Task: estimate the DFT-r2SCAN result for Sn3Ba4O10 in Cmce.
Answer: shear modulus μ 38 GPa and E 100 GPa